Simulation summary

PBEsol + transition-state theory with r2SCAN vibrations predicts that a single Rh vacancy on Al-terminated RhAl(111) (CsCl type) (bulk-truncated surface, most stable termination) (remark: the same calculation in r2SCAN missed its lab check on pure metals' adatoms; this ideal face wouldn't be stable in equilibrium) has a log10[D_defect (cm²/s)] at T = 300 °C of -24.3, a log10 of the surface diffusion coefficient for mass transport times layer thickness, δD_s in cm³/s, at 100 °C for the stoichiometric crystal of -54.4, a log10 of the surface diffusion coefficient for mass transport times layer thickness, δD_s in cm³/s, at 300 °C for the stoichiometric crystal of -39.5 and a log10 of the surface diffusion coefficient for mass transport times layer thickness, δD_s in cm³/s, at 400 °C for the stoichiometric crystal of -35.3. PBEsol + transition-state theory with r2SCAN vibrations gives the nickel monovacancy on the mixed aluminum–nickel termination of CsCl-type NiAl(211) (surface reconstruction not considered) (remark: the same calculation in r2SCAN missed its lab check on pure metals' adatoms) a log10 D_defect (cm²/s) at 300 °C, ∥ [01-1] of -16.4, a lg(δD) for surface mass transport parallel to [01-1], δD in cm³/s, T = 100 °C, stoichiometric crystal of -34.3, a lg(δD) for surface mass transport parallel to [01-1], δD in cm³/s, T = 300 °C, stoichiometric crystal of -25.7 and a lg(δD) for surface mass transport parallel to [01-1], δD in cm³/s, T = 400 °C, stoichiometric crystal of -23.3. r2SCAN + transition-state theory with r2SCAN vibrations gives a monovacancy in cubic Mo (Im-3m) (remark: this method missed its lab check on diffusion in compounds, but not in pure metals) a log10 Dd (Dd in cm²/s, diffusivity of the defect itself, T = 300 °C) of -13.5. r2SCAN + transition-state theory with r2SCAN vibrations predicts that a single Lu vacancy at the Lu-terminated LuSi(010) surface (CrB type) (bulk-truncated surface, most stable termination) (remark: this method missed its lab check on pure metals' adatoms; uses lower magnetic states in which it wasn't relaxed; this ideal face wouldn't be stable in equilibrium) has a log10 D_defect (cm²/s) at 300 °C, ∥ [001] of -26.3, a lg(δD) for surface mass transport parallel to [001], δD in cm³/s, T = 100 °C, stoichiometric crystal of -53.3, a lg(δD) for surface mass transport parallel to [001], δD in cm³/s, T = 300 °C, stoichiometric crystal of -37.9 and a lg(δD) for surface mass transport parallel to [001], δD in cm³/s, T = 400 °C, stoichiometric crystal of -33.7. r2SCAN + transition-state theory with r2SCAN vibrations gives the Cu adatom on (001)-oriented C2/m CuAl with a mixed Al/Cu top layer (ideal bulk cut, most stable termination, unit cell with β = 125°) (remark: this method missed its lab check on pure metals' adatoms) a log10 of the in-plane defect diffusivity perpendicular to [0-10] in cm²/s at 300 °C of -12.2, a log10 surface mass diffusivity δD [cm³/s], stoichiometric crystal, across [0-10], 100 °C of -37.9, a log10 surface mass diffusivity δD [cm³/s], stoichiometric crystal, across [0-10], 300 °C of -27.8 and a log10 surface mass diffusivity δD [cm³/s], stoichiometric crystal, across [0-10], 400 °C of -25.0. r2SCAN + transition-state theory with r2SCAN vibrations predicts that the Al adatom on Al-terminated fluorite PtAl2(111) (bulk-truncated surface, most stable termination) (remark: this method missed its lab check on pure metals' adatoms) has a log10[D_defect (cm²/s)] at T = 300 °C of -9.9, a log10 of the surface diffusion coefficient for mass transport times layer thickness, δD_s in cm³/s, at 100 °C for the stoichiometric crystal of -26.0, a log10 of the surface diffusion coefficient for mass transport times layer thickness, δD_s in cm³/s, at 300 °C for the stoichiometric crystal of -20.1 and a log10 of the surface diffusion coefficient for mass transport times layer thickness, δD_s in cm³/s, at 400 °C for the stoichiometric crystal of -18.4. r2SCAN + transition-state theory with r2SCAN vibrations gives the Ni adatom on Al-terminated D513 Ni2Al3(0001) (bulk-truncated surface, most stable termination) (remark: this method missed its lab check on pure metals' adatoms; this ideal face wouldn't be stable in equilibrium) a log10[D_defect (cm²/s)] at T = 300 °C of -15.9, a log10 of the surface diffusion coefficient for mass transport times layer thickness, δD_s in cm³/s, at 100 °C for the stoichiometric crystal of -41.6, a log10 of the surface diffusion coefficient for mass transport times layer thickness, δD_s in cm³/s, at 300 °C for the stoichiometric crystal of -30.4 and a log10 of the surface diffusion coefficient for mass transport times layer thickness, δD_s in cm³/s, at 400 °C for the stoichiometric crystal of -27.3. PBEsol + transition-state theory with r2SCAN vibrations predicts that the Si adatom on Nb/Si-terminated C40 NbSi2(11-20) (ideal cut, lowest-energy termination) (remark: the same calculation in r2SCAN missed its lab check on pure metals' adatoms; this ideal face wouldn't be stable in equilibrium) has a log10 D_defect (cm²/s) at 300 °C, ∥ [001] of -14.4. r2SCAN + transition-state theory with r2SCAN vibrations gives the Al vacancy on Al-terminated D023 Al3Zr(110) (ideal cut, lowest-energy termination) (remark: this method missed its lab check on pure metals' adatoms) a log10 D_defect (cm²/s) at 300 °C, ∥ [-110] of -13.2, a lg(δD) for surface mass transport parallel to [-110], δD in cm³/s, T = 100 °C, stoichiometric crystal of -36.7, a lg(δD) for surface mass transport parallel to [-110], δD in cm³/s, T = 300 °C, stoichiometric crystal of -27.1 and a lg(δD) for surface mass transport parallel to [-110], δD in cm³/s, T = 400 °C, stoichiometric crystal of -24.5. RPBE + transition-state theory with r2SCAN vibrations gives atomic Ta adsorbed on the Si-terminated surface of (10-11)-oriented C40 TaSi2 (terminating atoms displaced, lowest energy found at the periodicity of the truncated bulk) (remark: the same calculation in r2SCAN missed its lab check on pure metals' adatoms; its lowest form is Ta on Si's site plus Si adatom; a lower path may exist) a log10 D_defect (cm²/s) at 300 °C, ∥ [010] of -15.7, a lg(δD) for surface mass transport parallel to [010], δD in cm³/s, T = 100 °C, stoichiometric crystal of -49.3, a lg(δD) for surface mass transport parallel to [010], δD in cm³/s, T = 300 °C, stoichiometric crystal of -35.9 and a lg(δD) for surface mass transport parallel to [010], δD in cm³/s, T = 400 °C, stoichiometric crystal of -32.1. PBEsol + transition-state theory with r2SCAN vibrations gives the Al vacancy on Al-terminated D513 Cu2Al3(0001) (terminating atoms displaced, lowest energy found at the periodicity of the truncated bulk) (remark: the same calculation in r2SCAN missed its lab check on pure metals' adatoms; this form of the face wouldn't be stable in equilibrium) a log10[D_defect (cm²/s)] at T = 300 °C of -6.9, a log10 of the surface diffusion coefficient for mass transport times layer thickness, δD_s in cm³/s, at 100 °C for the stoichiometric crystal of -32.4, a log10 of the surface diffusion coefficient for mass transport times layer thickness, δD_s in cm³/s, at 300 °C for the stoichiometric crystal of -24.1 and a log10 of the surface diffusion coefficient for mass transport times layer thickness, δD_s in cm³/s, at 400 °C for the stoichiometric crystal of -21.8. PBEsol + transition-state theory with r2SCAN vibrations gives a Ti vacancy in hexagonal Ti5Si3 (titanium silicide) (P63/mcm) (remark: the same calculation in r2SCAN missed its lab check on diffusion in compounds) a log10 of the defect diffusivity in the basal plane in cm²/s at 300 °C of -27.3. RPBE + transition-state theory with r2SCAN vibrations predicts that Si vacancy in Rh2Si (Pnma) (remark: the same calculation in r2SCAN missed its lab check on diffusion in compounds; a lower path may exist) has a log10 Dd ∥ c (defect diffusivity in cm²/s, T = 300 °C) of -25.7. PBEsol + transition-state theory with r2SCAN vibrations gives the calcium adatom on the calcium-terminated (100) face of C15-phase Al2Ca (bulk-truncated surface, most stable termination) (remark: the same calculation in r2SCAN missed its lab check on pure metals' adatoms; this ideal face wouldn't be stable in equilibrium) a log10 defect diff. coeff. (cm²/s) at 300 °C (slower of two orthogonal in-plane axes) of -7.8, a log₁₀ of the surface diffusion parameter δD_s (cm³/s) for mass transport on a stoichiometric crystal at 100 °C, along the lower-diffusivity of two orthogonal in-plane axes of -25.6, a log₁₀ of the surface diffusion parameter δD_s (cm³/s) for mass transport on a stoichiometric crystal at 300 °C, along the lower-diffusivity of two orthogonal in-plane axes of -19.9 and a log₁₀ of the surface diffusion parameter δD_s (cm³/s) for mass transport on a stoichiometric crystal at 400 °C, along the lower-diffusivity of two orthogonal in-plane axes of -18.4. RPBE + transition-state theory with r2SCAN vibrations predicts that the Mo vacancy on Mo/Si-terminated A15 Mo3Si(100) (bulk-truncated surface, most stable termination) (remark: the same calculation in r2SCAN missed its lab check on pure metals' adatoms) has a log10 of the defect diffusion coefficient in cm²/s at 300 °C along the faster of two orthogonal surface directions of -13.5, a decadic logarithm of δD in cm³ s⁻¹ for mass transport by surface diffusion at 100 °C along the faster of two mutually perpendicular surface axes, with the crystal at stoichiometry of -37.5, a decadic logarithm of δD in cm³ s⁻¹ for mass transport by surface diffusion at 300 °C along the faster of two mutually perpendicular surface axes, with the crystal at stoichiometry of -27.1 and a decadic logarithm of δD in cm³ s⁻¹ for mass transport by surface diffusion at 400 °C along the faster of two mutually perpendicular surface axes, with the crystal at stoichiometry of -24.2. r2SCAN + transition-state theory with r2SCAN vibrations predicts that the Ru adatom on Os2Al3-structured Ru2Al3(110) with mixed Al–Ru termination (surface reconstruction not considered) (remark: this method missed its lab check on pure metals' adatoms; its lowest form is Ru on Al's site plus Al adatom; uses lower magnetic states in which it wasn't relaxed; this ideal face wouldn't be stable in equilibrium) has a log10 D_defect (cm²/s) at 300 °C, ∥ [-110] of -11.4, a lg(δD) for surface mass transport parallel to [-110], δD in cm³/s, T = 100 °C, stoichiometric crystal of -45.5, a lg(δD) for surface mass transport parallel to [-110], δD in cm³/s, T = 300 °C, stoichiometric crystal of -33.2 and a lg(δD) for surface mass transport parallel to [-110], δD in cm³/s, T = 400 °C, stoichiometric crystal of -29.8. PBEsol + transition-state theory with r2SCAN vibrations gives Hf on Al's site paired with one Al vacancy in Al3Hf (I4/mmm) (D022 structure) (remark: the same calculation in r2SCAN missed its lab check on diffusion in compounds; its lowest form is Hf vacancy plus 2 × Hf on Al's site) a log10 Dd ∥ c (defect diffusivity in cm²/s, T = 300 °C) of -18.9. r2SCAN + transition-state theory with r2SCAN vibrations predicts that a Si vacancy in orthorhombic Ni2Si (nickel silicide) (Pnma) (remark: this method missed its lab check on diffusion in compounds; a lower path may exist) has a lg D of the migrating defect in the [100] direction (a axis), D in cm² s⁻¹, 300 °C of -20.0. r2SCAN + transition-state theory with r2SCAN vibrations predicts that silicon-on-nickel-site plus nickel monovacancy pair in orthorhombic NiSi (nickel silicide) (Pnma) (remark: this method missed its lab check on diffusion in compounds; a lower path may exist) has a log10(D_defect,b / cm² s⁻¹) at 300 °C of -19.7. RPBE + transition-state theory with r2SCAN vibrations gives V_Cu–V_Cu divacancy in cubic Cu (Fm-3m) (remark: the same calculation in r2SCAN missed its lab check on diffusion in compounds, but not in pure metals) a log10 Dd (Dd in cm²/s, diffusivity of the defect itself, T = 300 °C) of -6.6. r2SCAN + transition-state theory with r2SCAN vibrations gives interstitial Al in Pt2Al3 (P-3m1) (remark: this method missed its lab check on diffusion in compounds) a log10 of the defect diffusivity in the basal plane in cm²/s at 300 °C of -12.4. PBEsol + transition-state theory with r2SCAN vibrations gives Pd on Al's site paired with one Al vacancy in Pd2Al3 (P-3m1) (remark: the same calculation in r2SCAN missed its lab check on diffusion in compounds; its lowest form is 2 × Al vacancy plus Pd interstitial; a lower path may exist) a log10 of the defect diffusivity in the basal plane in cm²/s at 300 °C of -11.0. r2SCAN + transition-state theory with r2SCAN vibrations predicts that Ca vacancy in Al4Ca (I4/mmm) (remark: this method missed its lab check on diffusion in compounds; a lower path may exist) has a log10 of the defect diffusivity in the basal plane in cm²/s at 300 °C of -26.1. PBEsol + transition-state theory with r2SCAN vibrations gives V_Cu–V_Al complex in tetragonal intermetallic CuAl2 (I4/mcm) (remark: the same calculation in r2SCAN missed its lab check on diffusion in compounds) a log10 Dd ∥ c (defect diffusivity in cm²/s, T = 300 °C) of -6.4. RPBE + transition-state theory with r2SCAN vibrations predicts that a Rh vacancy in orthorhombic RhSi (rhodium silicide) (Pnma) (remark: the same calculation in r2SCAN missed its lab check on diffusion in compounds; a lower path may exist) has a log10 Dd ∥ c (defect diffusivity in cm²/s, T = 300 °C) of -26.6. PBEsol + transition-state theory with r2SCAN vibrations gives the silicon monovacancy on the mixed scandium–silicon termination of CrB-type ScSi(001) (surface reconstruction not considered) (remark: the same calculation in r2SCAN missed its lab check on pure metals' adatoms) a log10 of the in-plane defect diffusivity perpendicular to [100] in cm²/s at 300 °C of -19.3, a log10 surface mass diffusivity δD [cm³/s], stoichiometric crystal, across [100], 100 °C of -48.1, a log10 surface mass diffusivity δD [cm³/s], stoichiometric crystal, across [100], 300 °C of -34.6 and a log10 surface mass diffusivity δD [cm³/s], stoichiometric crystal, across [100], 400 °C of -30.8. PBEsol + transition-state theory with r2SCAN vibrations gives an adatom of silicon on the Si-terminated (010) facet of ZrSi in the CrB structure (bulk-truncated surface, most stable termination) (remark: the same calculation in r2SCAN missed its lab check on pure metals' adatoms) a log10 D_defect (cm²/s) at 300 °C, ∥ [001] of -10.2, a lg(δD) for surface mass transport parallel to [001], δD in cm³/s, T = 100 °C, stoichiometric crystal of -30.4, a lg(δD) for surface mass transport parallel to [001], δD in cm³/s, T = 300 °C, stoichiometric crystal of -23.1 and a lg(δD) for surface mass transport parallel to [001], δD in cm³/s, T = 400 °C, stoichiometric crystal of -21.1. PBEsol + transition-state theory with r2SCAN vibrations predicts that the Pd vacancy on Pd-terminated Fe2P-type Pd2Si(10-11) (ideal cut, lowest-energy termination) (remark: the same calculation in r2SCAN missed its lab check on pure metals' adatoms; the vibrations may not be converged with the k-points; a lower path may exist; the crystal distorts easily, so it may depend on the cell; may be far off, as the crystal is nearly unstable; the path runs obliquely to this direction) has a log10 D_defect (cm²/s) at 300 °C, ∥ [010] of -17.6, a lg(δD) for surface mass transport parallel to [010], δD in cm³/s, T = 100 °C, stoichiometric crystal of -39.7, a lg(δD) for surface mass transport parallel to [010], δD in cm³/s, T = 300 °C, stoichiometric crystal of -29.1 and a lg(δD) for surface mass transport parallel to [010], δD in cm³/s, T = 400 °C, stoichiometric crystal of -26.2. PBEsol + transition-state theory with r2SCAN vibrations gives the Al vacancy on Al/Zr-terminated CrB-type ZrAl(001) (ideal cut) (remark: the same calculation in r2SCAN missed its lab check on pure metals' adatoms; this ideal face wouldn't be stable in equilibrium) a log10 D_defect (cm²/s) at 300 °C, ∥ [100] of -9.3, a lg(δD) for surface mass transport parallel to [100], δD in cm³/s, T = 100 °C, stoichiometric crystal of -30.9, a lg(δD) for surface mass transport parallel to [100], δD in cm³/s, T = 300 °C, stoichiometric crystal of -23.7 and a lg(δD) for surface mass transport parallel to [100], δD in cm³/s, T = 400 °C, stoichiometric crystal of -21.7. PBEsol + transition-state theory with r2SCAN vibrations gives the Al vacancy on Lu-terminated C15 Al2Lu(100) (ideal cut, lowest-energy termination) (remark: the same calculation in r2SCAN missed its lab check on pure metals' adatoms; its lowest form is Lu vacancy plus Lu on Al's site; this ideal face wouldn't be stable in equilibrium) a log10 of the defect diffusion coefficient in cm²/s at 300 °C along the faster of two orthogonal surface directions of -13.3, a decadic logarithm of δD in cm³ s⁻¹ for mass transport by surface diffusion at 100 °C along the faster of two mutually perpendicular surface axes, with the crystal at stoichiometry of -33.2, a decadic logarithm of δD in cm³ s⁻¹ for mass transport by surface diffusion at 300 °C along the faster of two mutually perpendicular surface axes, with the crystal at stoichiometry of -25.1 and a decadic logarithm of δD in cm³ s⁻¹ for mass transport by surface diffusion at 400 °C along the faster of two mutually perpendicular surface axes, with the crystal at stoichiometry of -22.8. RPBE + transition-state theory with r2SCAN vibrations gives the Sc adatom on Al-terminated CsCl-type ScAl(100) (ideal cut, lowest-energy termination) (remark: the same calculation in r2SCAN missed its lab check on pure metals' adatoms; its lowest form is Sc on Al's site plus Al adatom; uses lower magnetic states in which it wasn't relaxed) a log10[D_defect (cm²/s)] at T = 300 °C of -9.2, a log10 of the surface diffusion coefficient for mass transport times layer thickness, δD_s in cm³/s, at 100 °C for the stoichiometric crystal of -26.6, a log10 of the surface diffusion coefficient for mass transport times layer thickness, δD_s in cm³/s, at 300 °C for the stoichiometric crystal of -20.7 and a log10 of the surface diffusion coefficient for mass transport times layer thickness, δD_s in cm³/s, at 400 °C for the stoichiometric crystal of -19.0. r2SCAN + transition-state theory with r2SCAN vibrations gives an Al interstitial in cubic intermetallic Zr3Al (Pm-3m) (remark: this method missed its lab check on diffusion in compounds; the barrier is too low for transition-state theory) a log10 Dd (Dd in cm²/s, diffusivity of the defect itself, T = 300 °C) of -4.2.